Hf4N5 [I4/m, no. 87], dilute limit of As doping; r2SCAN; heat of solution of As on N's site: 2.01 eV; heat of solution of As on N's site at saturation: 2.09 eV; change of volume by one atom of As on N's site: 13.4 Å³